Simulation summary

Task: estimate the MS2 result for SrCaAg4Ge2S8 [P222, orthorhombic] (remark: doubtful: it includes the strain energy of another functional's geometry).
Answer: formation energy -0.75 eV/atom

Q: What does PET-MAD-S 1.6 (machine-learned potential) give for Pt3Sb2 [Ibam, orthorhombic]?
A: The formation energy is -0.36 eV/atom.

Q: What does GGA-PBEsol give for IrRu3O8 [Immm, orthorhombic]?
A: The density of states within about 0.4 eV of the Fermi level is 0.549 states/eV per atom, the shear modulus (Hill average) is 101.4 GPa, the Young's modulus (Hill average) is 272.4 GPa, the highest zone-centre vibration of the computed cell is 718.7 cm⁻¹, the energy of mixing from RuO2 and IrO2 in the P42/mnm structure is -10.71 meV/atom and the Poisson's ratio (Hill average) is 0.343.

Task: estimate the HISS+SOC result for the (100) surface of YNi4Sb2 [P42/mnm] (11.1 Å film) (remark: doubtful: the cells may differ in a second way, such as a distortion that only some of them made, so their differences needn't come from the stated change).
Answer: density of states within about 0.2 eV of the Fermi level 0.411 states/eV per atom

Task: estimate the HSE result for a Co_{Ti} center in cubic TiAl3 (1 in every 8 substituted).
Answer: density of states within about 0.4 eV of the Fermi level 0.353 states/eV per atom

Q: What does LDA give for AsSe [Fm-3m, cubic]?
A: The density of states within about 0.4 eV of the Fermi level is 0.570 states/eV per atom.

Q: What does r²SCAN give for the (100) surface of Ti2Co [I4/mcm] (5.8 Å film)?
A: The density of states within about 0.2 eV of the Fermi level is 1.510 states/eV per atom.

Q: What does r²SCAN give for the (10-11) surface of Sr2P [R-3m] (11.2 Å film)?
A: The density of states within about 0.2 eV of the Fermi level is 0.448 states/eV per atom.

Task: estimate the LAK result for a v_{N}^0 center (site 6 of 6) in Sc3AlN4 [P2/m, monoclinic] (32 atoms/cell).
Answer: theoretical widest gap near the Fermi level 0.679 eV and theoretical gap between filled and empty levels 0.000 eV

Q: What does GGA-PBEsol give for a v_{Hf}^0 center in HfTiSi2O8 [C222, orthorhombic] (48-atom host supercell, chemical potentials taken from the elemental phases)?
A: The formation energy is 14.80 eV.

Q: What does r²SCAN give for a neutral Ga-on-Sb antisite (site 1 of 2) in Ga7As5Sb2 [P1] (28-atom cell)?
A: The mean outward shift of the defect site's first shell of neighbours is -0.144 Å and the largest shift of a host atom is 0.174 Å.

Task: estimate the GGA-PBEsol result for TiCoAs [Pnma, orthorhombic].
Answer: density of states within about 0.4 eV of the Fermi level 0.566 states/eV per atom

Q: What does GGA-PBEsol give for the (100) face of EuRhSi3 [I4mm, tetragonal] (8.3 Å slab)?
A: The theoretical band gap is 0.00 eV.

Q: What does r²SCAN give for HfAg3S4 [P-43m, cubic]?
A: The density of states within about 0.4 eV of the Fermi level is 0.686 states/eV per atom.

Task: estimate the GGA-PBEsol result for Ga2Al5P4Sb3 [R3m, rhombohedral].
Answer: formation energy -0.28 eV/atom

Task: estimate the HSE result for a neutral Ta vacancy in K3Ta2NbO9 [Cmmm] (30-atom cell) (remark: doubtful: the run may have ended in a false, metastable or unconverged electronic or spin state).
Answer: theoretical widest gap near the Fermi level 1.484 eV and theoretical gap between filled and empty levels 0.000 eV